formula, functional, remark, distance to the nearest Ag atom at the step's foot [Å], adatom Bader charge at the step's foot [e], absolute Hirshfeld spin moment at the foot of the step [μB]
single Hf atom adsorbed at the B step edge (triangular microfacet) of Ag(111), r2SCAN+rVV10, "the adatom is metastable, as it's lower once it enters or rearranges the surface", 2.69, 1.27, 0.54